Calculated properties

Crystal; Method; Remark; Formation energy relative to Ru(s), CH₄(g), H₂O(g) and H₂(g) [eV]
Ru(0001) with adsorbed Ru(CH₃)(CO)₂; optB88-vdW//rev-vdW-DF2; the same calculation in rev-vdW-DF2 missed its lab check; 3.07